DFT results

Rh₃Hf (Pm3̄m, #221) by PET-OMat-S (machine-learned potential) => GH 107.0 GPa, VRH Young's modulus 276.0 GPa, C11 310.5 GPa, C12 172.1 GPa, C44 143.4 GPa, Poisson's ratio from the Hill-averaged bulk and shear moduli 0.289